Computed values

crystal  case  functional  remark  transition level above valence band of amorphous InGaZn4O7 (+5/+4) [eV]  transition level above valence band of amorphous InGaZn4O7 (+5/+2) [eV]
O vacancy with added N near the amorphous HfO2/amorphous InGaZn4O7 interface  0.2 Å into the amorphous HfO2 from interface 1  r²SCAN  one site in one model; the passivant doesn't stay bonded at the defect; a nearby site is lower; a lower state of another sort isn't counted; includes a wider rearrangement of the stack; the same calculation in HSE06 missed its lab check  0.86  0.84